Calculated properties

* a-InGaZnO₄ (cooling rate 3 K/ps), O atom (bonded to 1 In and 3 Zn; 3.51 Å from the defect) at an O vacancy holding one H (charge -1; as H on metal; the missing O was bonded to 1 Ga and 3 Zn; nearest metals Zn at 2.0 Å, Ga at 2.0 Å, In at 2.1 Å, Zn at 2.8 Å and Ga at 2.9 Å): r2SCAN (remark: not checked against measurements; a learned potential made the glass; metals trap two of the electrons, and in HSE06 such forms are almost never as stable as charge +1; without the cell's charged background, about 0.2 eV higher per unit of positive charge; with the core hole its sign may differ) initial-state O 1s binding-energy shift (relative to its element's mean in the defect-free film) 0.20 eV, initial-state O 1s binding-energy shift (relative to the same atom without the defect) -0.13 eV
* amorphous SiO2 with 4.1 Si-CH3 per nm², band of the rock of CH3 bonded to Si (mixed with the motion of the slab's own bonds; the higher in wavenumber of 2 such; 11 modes per cell), cell area 1.5 nm²: PBEsol (remark: not checked against measurements; one small patch, and a learned potential made the glass; less sure, as it couples to atoms that were held; rough, from few k-points) infrared intensity (per cell, summed over both in-plane directions) 1500 km/mol
* diamond cubic Si in Fd-3m, Sb on Si's site next to interstitial N, charge +1, spin 1/2, about Cs symmetry, nucleus: Si with 1 N at 1.77 Å and 3 Si at 2.33 to 2.44 Å, 3.04 Å from the atom with the most spin: HSE06 (remark: sensitive to the k-mesh; the isotropic part lacks core polarization) isotropic ²⁹Si hyperfine coupling a -51.4 MHz, axial ²⁹Si hyperfine coupling b (A∥ = a + 2b) -1.82 MHz
* chlorinated monoclinic HfO₂ (1̄11) slab, with terminal Cl at 2.3 per nm² and bridging Cl at 6.9 per nm², etch step *HfCl3 + *O + HF(g) + HF(g) → *HfCl3-F + *O-H + HF(g) (HF splitting its H-F bond over HfCl3 and O, with a second HF as the proton's relay), 1.31 nm² surface cell: transition-state theory on ωB97M-V//r²SCAN+rVV10 (remark: not checked against measurements; includes the strain of a crowded layer) log10 of the rate constant of crossing the barrier in s⁻¹ (from the adsorbed state, 25 °C) -7.9, log10 of the rate constant of crossing the barrier in s⁻¹ (from the adsorbed state, 250 °C) 0.0, log10 of the rate constant of crossing the barrier in s⁻¹ (from the adsorbed state, 600 °C) 4.1
* Ru(0001) with no preadsorbed species, band of the Mo-F stretch of F bonded to Mo (one mode per cell) at the reacting site after the step MoF6 → MoF5* + F*, cell area 1.0 nm²: r²SCAN+rVV10 (remark: not checked against measurements; the product may have lower forms) infrared intensity (per cell, field normal to the surface) 53 km/mol